Calculated properties

Formula  System  Method  Remark  log10 of the reaction rate per free site (s⁻¹) from the gas at 1 Torr and 25 °C  log10 of the reaction rate per free site (s⁻¹) from the gas at 1 Torr and 250 °C  log10 of the reaction rate per free site (s⁻¹) from the gas at 1 Torr and 600 °C
Si(111) with one Cl bonded to every outermost Si atom  etch step (*Si)3SiCl + HF(g) → (*Si)2SiClF + *SiH (HF breaking the Si-Si back bond), 1.15 nm² cell  transition-state theory on RPBE//r2SCAN+rVV10  r2SCAN+rVV10 missed its lab check on barriers; a higher saddle may lie on the way; other bonds change too  -40.8  -22.2  -12.1